{"compound": "NaBaMgGeN₃", "space_group": "C2/m", "system": "(110) facet", "method": "DFT-r2SCAN", "ionization potential [eV]": 2.54}
{"compound": "germanium diarsenide", "space_group": "P4̄2₁m", "method": "DFT-r2SCAN", "computed band gap [eV]": 1.08, "observed": "GeAs2 (orthorhombic GeAs2 type, Pbam): band gap = 1.06 eV"}
{"compound": "holmium dodecaboride", "space_group": "Fm3̄m", "system": "(331) facet", "method": "DFT-r2SCAN", "surface energy [J/m²]": 2.84}
{"compound": "Sr3Ca6Sn2GeS12", "space_group": "P3m1", "method": "HSE06, with r2SCAN's spin-orbit correction", "computed band gap in the photodiode [eV]": 1.24}
{"compound": "RuPdAs6", "space_group": "Pn-3", "method": "first-order quasi-harmonic phonons in HSE06 (with r2SCAN's k-mesh correction)", "volume at 300 K with vibrations by HSE06 [Å³ per atom]": 19.35, "share of the positive part of the expansion at 300 K that modes with a negative Grüneisen parameter cancel, by HSE06 [%]": 0.00}
{"compound": "Nb₂B", "space_group": "I4/m", "method": "DFT-r2SCAN", "net magnetic moment [μB per atom]": 0.00}
{"compound": "skutterudite Sn₃Ir₂S₃", "method": "DFT-HSE06", "computed band gap [eV]": 1.30}
{"compound": "Tl₂In₁₀Sn₃Te₁₉", "space_group": "C2", "method": "r2SCAN+rVV10", "density [g/cm³]": 5.89, "energy above competing phases [meV/atom]": 28, "cohesive energy [eV/atom]": 3.00}
{"compound": "MgAuGa", "space_group": "Pnma", "method": "DFT-r2SCAN", "width of the hyperbolic range of photon energy [eV]": 0.00, "chroma C*": 5, "lightness L*": 80, "redness a*": 2, "yellowness b*": -4, "least plasma energy over polarisations [eV]": 5.60}
{"compound": "Al5SiP4", "space_group": "R3m", "method": "DFT-r2SCAN", "shear modulus [GPa]": 36, "Young's modulus [GPa]": 96}
{"compound": "ordered In₁.₂Ga₀.₈Te₅", "space_group": "C2/m", "method": "DFT-HSE06", "computed least direct gap [eV]": 1.15, "computed band gap with spin-orbit coupling [eV]": 0.94}
{"compound": "FeAl₃N₄", "space_group": "P6₃mc", "method": "r2SCAN, Reuss's bound at 300 K", "Reuss bulk modulus at 300 K by r2SCAN [GPa]": 196.9}